Calculated properties

According to a learned potential, in random cells that it relaxed and DFT didn't, Ba6AuInN2 [Cm] (pair: Au In) has an ordering energy by a learned potential, in cells that it relaxed and DFT didn't of -2 meV per atom. According to a learned potential, in random cells that it relaxed and DFT didn't, Hf4CN3 [R-3m] (pair: C N) has an ordering energy by a learned potential, in cells that it relaxed and DFT didn't of -10 meV per atom.